DFT results

Compound, System, Functional, Remark, (+2/+1) charge transition level above the a-In2O3 VBM [eV]
germanium substituting for indium near the interface of amorphous HfO2 on amorphous In2O3, "z = 3.1 Å into amorphous In2O3, with z = 0 at interface 1", HISS, one site in one model; a metastable level in HSE06; includes a wider rearrangement of the stack; the same calculation in HSE06 missed its lab check, 1.19